DFT results

- AlYScN3 (space group P3m1): PW91 atomic volume 11.5 Å³ per atom
- GaBP2 (space group P3m1), +1.2% biaxial strain in the (0001) plane: DFT-LDA atomic volume 15.8 Å³ per atom